DFT results

Bi$_{2}$OSe$_{2}$ in Ibam / r2SCAN+rVV10 / energy above the ground-state hull 102 meV/atom / cohesion energy 3.34 eV per atom / theoretical density 8.35 g/cm^3 / ΔE$_{f}$ with SOC -0.538 eV per atom
Zn$_{2}$AlCr$_{3}$S$_{8}$ in R$\bar{3}$m / DFT (r2SCAN) / energy above the ground-state hull 0.0 meV/atom / cohesion energy 4.01 eV per atom / theoretical density 3.78 g/cm^3
BiGaS$_{3}$ in Ama2 / r2SCAN+rVV10 / energy above the ground-state hull 43 meV/atom / cohesion energy 3.55 eV per atom / theoretical density 4.87 g/cm^3 / ΔE$_{f}$ with SOC -0.525 eV per atom
KCaBr$_{3}$ in Pnma / r2SCAN+rVV10 / energy above the ground-state hull 9 meV/atom / cohesion energy 3.71 eV per atom / theoretical density 3.27 g/cm^3